First-principles data

According to r²SCAN shifted to the HSE06 gap, KNO in C2/m has a constringence of 25. According to r²SCAN shifted to the HSE06 gap, tetragonal BeCN2 in I-4m2 has a constringence of 42. At the r²SCAN+rVV10 shifted to the HSE06 gap level, triclinic ZnCl6 in P-1 shows a constringence of 19. At the r²SCAN+rVV10 shifted to the HSE06 gap level, C6H18N16O6 in P-1 shows a constringence of 6.8.